Calculations on monoclinic C₂O₂Cl₄ in P2₁/c with r2SCAN+rVV10 yield an average Bader charge of C of 1.37 e, an average Bader charge of O of -1.14 e and an average Bader charge of Cl of -0.12 e.
Calculations on La6SiAs2Te3 in C2/m with r2SCAN+rVV10 yield an average Bader charge of La of 1.58 e, an average Bader charge of Si of -1.93 e, an average Bader charge of As of -1.78 e and an average Bader charge of Te of -1.34 e.
With r²SCAN, we obtain for MgCu4Al8 in I4/mmm an average Bader charge of Mg of 1.61 e, an average Bader charge of Cu of -1.59 e and an average Bader charge of Al of 0.59 e.
With r2SCAN+rVV10, we obtain for triclinic C₂₄H₂₈B₂N₁₆O₂Sr in P1̄ an average Bader charge of Sr of 1.68 e, an average Bader charge of B of 2.32 e, an average Bader charge of C of 0.60 e, an average Bader charge of O of -1.33 e, an average Bader charge of N of -1.44 e and an average Bader charge of H of 0.17 e.
With r²SCAN, we obtain for orthorhombic Nb₃V₂B₆ in Cmmm an average Bader charge of Nb of 1.22 e, an average Bader charge of V of 1.05 e and an average Bader charge of B of -0.96 e.
Calculations on triclinic C₂₆H₃₀N₄S₄ in P1̄ with r2SCAN+rVV10 yield an average Bader charge of C of 0.13 e, an average Bader charge of H of 0.02 e, an average Bader charge of N of -1.27 e and an average Bader charge of S of 0.30 e.
With r²SCAN, we obtain for BiScO3 in C2/m an average Bader charge of Bi of 1.89 e, an average Bader charge of Sc of 2.10 e and an average Bader charge of O of -1.33 e.
Calculations on Na2C2 in I41/acd with r²SCAN yield an average Bader charge of Na of 0.85 e and an average Bader charge of C of -0.85 e.
With r²SCAN, we obtain for tetragonal MnCo₃Pt₁₂ in P4/mmm an average Bader charge of Mn of 1.13 e, an average Bader charge of Co of 0.79 e and an average Bader charge of Pt of -0.29 e.
Calculations on tetragonal BaSrSnBr₆ in P4₂nm with r2SCAN+rVV10 yield an average Bader charge of Ba of 1.58 e, an average Bader charge of Sr of 1.60 e, an average Bader charge of Sn of 1.25 e and an average Bader charge of Br of -0.74 e.
With r²SCAN, we obtain for Sc2MgSn2 in P4/mbm an average Bader charge of Sc of 1.41 e, an average Bader charge of Mg of 1.28 e and an average Bader charge of Sn of -2.06 e.
Calculations on tetragonal Ta₁₄V in P4₂/mnm with r²SCAN yield an average Bader charge of Ta of -0.02 e and an average Bader charge of V of 0.32 e.
With r²SCAN, we obtain for tetragonal Ba₂AuAl₇ in P4̄m2 an average Bader charge of Ba of 1.16 e, an average Bader charge of Au of -1.89 e and an average Bader charge of Al of -0.06 e.
With r²SCAN, we obtain for CaMgAg4 in C2/m an average Bader charge of Ca of 1.36 e, an average Bader charge of Mg of 1.54 e and an average Bader charge of Ag of -0.73 e.
With r²SCAN, we obtain for orthorhombic RaBeH₄ in Ama2 an average Bader charge of Ra of 1.57 e, an average Bader charge of Be of 1.61 e and an average Bader charge of H of -0.79 e.
With r²SCAN, we obtain for HfZr3Pd4 in Pm an average Bader charge of Hf of 1.63 e, an average Bader charge of Zr of 1.60 e and an average Bader charge of Pd of -1.61 e.
Calculations on monoclinic KLiBeH₄ in P2₁/m with r²SCAN yield an average Bader charge of K of 0.82 e, an average Bader charge of Li of 0.90 e, an average Bader charge of Be of 1.61 e and an average Bader charge of H of -0.83 e.
Calculations on RbNa2Sn2Br7 in Imm2 with r2SCAN+rVV10 yield an average Bader charge of Rb of 0.91 e, an average Bader charge of Na of 0.87 e, an average Bader charge of Sn of 1.17 e and an average Bader charge of Br of -0.71 e.
Calculations on monoclinic Ba₆N₃Se in P2₁/m with r2SCAN+rVV10 yield an average Bader charge of Ba of 1.14 e, an average Bader charge of N of -1.81 e and an average Bader charge of Se of -1.45 e.
With r²SCAN, we obtain for tetragonal Y₅ScAl₄ in P4/mmm an average Bader charge of Y of 1.21 e and an average Bader charge of Al of -1.46 e.
With r2SCAN+rVV10, we obtain for tetragonal LaPoCl in P4/nmm an average Bader charge of La of 1.82 e, an average Bader charge of Po of -1.05 e and an average Bader charge of Cl of -0.78 e.
With r2SCAN+rVV10, we obtain for triclinic C₃H₁₂N₁₂O₂ in P1̄ an average Bader charge of C of 1.20 e, an average Bader charge of H of 0.36 e, an average Bader charge of O of -0.60 e and an average Bader charge of N of -0.56 e.
With r²SCAN, we obtain for tetragonal BaAgO₂ in P4/mmm an average Bader charge of Ag of 0.79 e, an average Bader charge of Ba of 1.55 e and an average Bader charge of O of -1.17 e.
Calculations on monoclinic Ba₂AcIrO₆ in C2/m with r²SCAN yield an average Bader charge of Ba of 1.57 e, an average Bader charge of Ac of 2.20 e, an average Bader charge of Ir of 2.07 e and an average Bader charge of O of -1.24 e.